| formula | symmetry | system | functional | remark | substitution energy [eV] |
|---|---|---|---|---|---|
| Cs2NbSeCl5 | I4mm | S at the Se position, site fraction 1/4 | MS0 | doubtful: it includes the strain energy of another functional's geometry | -0.41 |
| Ag3AuSe2 | I4132 | Hg substituting for Au, 1 in 4 | DFT-HSE06 | doubtful: it includes the strain energy of another functional's geometry | 0.96 |